DFT results

[DFT-PBEsol] Ag2LaYS4 [I-4m2]: average electron effective mass = 0.25 m_0
[DFT-PBEsol] Ga2Al5P7 [R3m], -2% uniaxial strain along [11-20]: average electron effective mass = 0.34 m_0
[DFT-PBEsol] Mg2CdZnS4 [P3m1]: average electron effective mass = 0.20 m_0
[DFT-HSE06] LiLa2AuO2S2 [P-4m2]: average electron effective mass = 0.36 m_0